According to PBEsol, EuF3 [Pnma] has a spin moment per Eu atom of 5.91 μB.